DFT results

We ran r2SCAN+rVV10 on a surface Hf atom (bonded to 6 O; 0.9 Å below the adsorbate-free surface's top heavy atom) beside reacted H2O2 (split into HO2 (on Hf) and H (on O)) on bare m-HfO2(001) surface (adsorption density 0.95 nm⁻²) (remark: the surface is metastable, as it has a lower form; other products may be lower) and found that its shortest bond length Hf-O is 2.03 Å and its longest bond length Hf-O is 2.22 Å.